## Cr5Co11Ga8 (space group No. 111)
DFT (r2SCAN) results
remark: the magnetic order is undecided
magnetization M: 0.4 μB/atom